First-principles data

BEEF-vdW run on (10-10)-oriented CuIn6Sb2 surface in P-62m, 6.8 Å thick layer (remark: doubtful: it includes the strain energy of another functional's geometry) finished: surface energy γ = 0.29 J/m2
r2SCAN+D3(BJ) run on (110)-oriented PtSbSe surface in Pmn21, 9.6 Å thick layer finished: surface energy γ = 0.65 J/m2
N12 run on La3B2N4 in Immm, (100) surface, 3.6 Å film (remark: doubtful: it includes the strain energy of another functional's geometry) finished: surface energy γ = 0.90 J/m2
DFT (PBEsol) run on (101)-oriented Y5Sn3 surface in I4/mcm, 8.1 Å thick layer finished: surface energy γ = 1.07 J/m2